DFT results

Compound; Case; Theory; Remark; Initial-state Ga 2p binding-energy shift (relative to the mean line inside the GaN) [eV]
Al2SiO5 film on the GaN(0001) substrate; model's only Ga atom bonded to three N and one H in the GaN in a stack; PBEsol on HSE06 geometries; "atoms' shifts narrowly missed their lab check; one small model of the interface"; -0.22
Al2O3 film on the GaN(0001) substrate; model's only Ga atom bonded to three N and one H in the GaN in a stack; PBEsol on HSE06 geometries; "atoms' shifts narrowly missed their lab check; one small model of the interface; the glass has partly ordered"; -0.27